At the transition-state theory on r2SCAN+rVV10 (no better than guessing on published processes) level, the initial uptake of tricarbonyl(trimethylenemethane)ruthenium after the inhibitor 3-hexyne (100 Pa; a full layer wherever it stays) on bare Ru(0001) compared with β-Si3N4(0001) terminated by 6.0 OH and 6.0 NH groups per nm² (precursor at 10 Pa) (remark: this method missed its lab check on sticking probabilities; first steps on ideal surfaces, not a film's selectivity; the slab has a lower form; this approach missed its lab check on selectivity; uptake on Ru(0001) is rough; uptake on hydroxylated Si3N4 may be too low) shows a log₁₀ of the uptake-rate ratio of Ru(0001) to hydroxylated Si3N4 at 150 °C of -7.3 and a log₁₀ of the uptake-rate ratio of Ru(0001) to hydroxylated Si3N4 at 250 °C of -5.1.